SiHF on Pt(111) was studied in r2SCAN+rVV10//rev-vdW-DF2 (remark: the same calculation in rev-vdW-DF2 missed its lab check), where its E$_{form}$ (ref. HF(g), SiH$_4$(g), H$_2$(g)) equals -3.41 eV.
interstitial O near the interface of amorphous Al2O3 on amorphous InGaZnO4 (0.9 Å into the amorphous Al2O3 from interface 2, bonded to 2 O at charge +2, bonded to 3 Al at charge -2, Fermi level at the VBM of amorphous InGaZnO4, against O2 molecules) was studied in HSE06 (remark: one site in one model; its depth differs with its charge; not checked against measurements), where its ΔH$_f$ (q = +2) equals -0.48 eV and its ΔH$_f$ (q = +1) equals -0.28 eV.
Within r2SCAN+rVV10//rev-vdW-DF2, Al(CH3)Cp adsorbed on Al-terminated Ni2Al3(10-11) (remark: the same calculation in rev-vdW-DF2 missed its lab check) is found to have a formation energy (reference species: Al(s), CH$_4$(g), H$_2$(g)) of 5.95 eV.
Within RPBE//rev-vdW-DF2, adsorbed SiH$_2$I on the mixed Co/Si-terminated (100) surface of CoSi with an ethylcyclopentadienyl (EtCp) precoverage of 1.9 per nm² (1.56 nm² cell) (remark: the same calculation in rev-vdW-DF2 missed its lab check on clean surfaces) is found to have an E$_{form}$ (ref. SiH$_4$(g), HI(g), H$_2$(g)) of -1.68 eV.
the B interstitial near the SiO$_2$/Si(001) interface (model 2) (0.6 Å into the Si from interface 1, bonded to 2 O + 1 Si at charge +1, bonded to 2 O + 1 Si at charge -1, Fermi level at the VBM of Si, against α-rhombohedral B) was studied in r²SCAN (remark: one site in one model; includes a wider rearrangement of the stack; not converged with the cell's size; not checked against measurements), where its ΔH$_f$ (q = +1) equals 1.14 eV, its ΔH$_f$ (q = 0) equals 1.25 eV and its ΔH$_f$ (q = -1) equals 2.16 eV.
Within r²SCAN, hydrogen interstitial close to the amorphous ZrO$_2$/amorphous Al$_2$O$_3$ interface (1.6 Å into the amorphous ZrO2 from interface 2, bonded to 1 O at charge +1, bonded to 2 Zr at charge -1, Fermi level at the VBM of amorphous ZrO2, against H2 molecules) (remark: one site in one model; its depth differs with its charge; not checked against measurements) is found to have a ΔH$_f$ (q = +1) of -2.10 eV and a ΔH$_f$ (q = -1) of 3.41 eV.
oxygen vacancy near the a-La$_2$O$_3$/a-HfO$_2$ interface (4.3 Å into the amorphous HfO2 from interface 1, at a site bonded to 3 Hf, Fermi level at the VBM of amorphous La2O3, against O2 molecules) was studied in r²SCAN (remark: one site in one model; a nearby site is lower; a lower state of another sort isn't counted; includes a wider rearrangement of the stack; a lower structure may be missing; not checked against measurements), where its ΔH$_f$ (q = +2) equals 2.64 eV.
the C vacancy (V_C) near the SiO$_2$/4H-SiC(11$\bar{2}$0) interface (5.3 Å into the 4H-SiC from interface 1, at a site bonded to 4 Si, Fermi level at the VBM of 4H-SiC, against graphite) was studied in r²SCAN (remark: one site in one model; not checked against measurements), where its ΔH$_f$ (q = +2) equals 2.36 eV, its ΔH$_f$ (q = +1) equals 3.46 eV, its ΔH$_f$ (q = 0) equals 4.77 eV, its ΔH$_f$ (q = -1) equals 7.12 eV and its ΔH$_f$ (q = -2) equals 9.54 eV.
Within rev-vdW-DF2, CH$_3$C(C)CH$_3$ on the Al/Ru-terminated (110) surface of RuAl (remark: this method missed its lab check) is found to have a formation energy with CH$_4$(g) and H$_2$(g) as reference states of 2.68 eV.
interstitial H near the Si$_2$N$_2$O/Si(001) interface (1.0 Å into the Si from interface 1, bonded to 1 Si at charge +1, bonded to 1 Si at charge -1, Fermi level at the VBM of Si, against H2 molecules) was studied in HSE06 (remark: one site in one model; includes a wider rearrangement of the stack; not checked against measurements), where its ΔH$_f$ (q = +1) equals -1.97 eV.
Within HSE06+D3(BJ), interstitially incorporated H close to where an amorphous SiO$_2$ film meets a single layer of MoS$_2$ (5.1 Å into the amorphous SiO2 from interface 2, bonded to 1 O at charge +1, bonded to 1 Si at charge -1, Fermi level at the VBM of monolayer MoS2, against H2 molecules) (remark: one site in one model; its depth differs with its charge; not checked against measurements) is found to have a ΔH$_f$ (q = +1) of -0.21 eV and a ΔH$_f$ (q = -1) of 3.58 eV.
cyclo[CH(SiI)CHCHCHCH] adsorbed on Si/Ti-terminated C54-TiSi2(131) (axes a < b < c) was studied in optB88-vdW//rev-vdW-DF2 (remark: the same calculation in rev-vdW-DF2 missed its lab check), where its formation energy with HI(g), SiH$_4$(g), CH$_4$(g) and H$_2$(g) as reference species equals 2.89 eV.
Within HSE06 (relaxed in HSE06), oxygen interstitial (O_i) in a-In-Ga-Zn-O with In:Ga:Zn = 2:1:2 (mean over sites, Fermi level at the conduction band minimum, against ½O2) (remark: a learned potential made the glass; not checked against measurements, and a related check on crystals missed) is found to have a charged-state formation energy (q = -1) of 0.52 eV and a charged-state formation energy (q = -2) of -0.74 eV.